Task: estimate the DFT (PBEsol) result for a neutral Hf-on-Zr antisite defect (site 2 of 2) in Hf3Zr2TaN6 (space group P3m1, No. 156) (48 atoms per supercell).
Answer: N(E) within ~0.4 eV of EF 0.277 states/eV per atom

Task: estimate the DFT-LDA result for the (010) surface of NiIn2 (space group Fddd) (9.4 Å film).
Answer: E_vac − EF 4.20 eV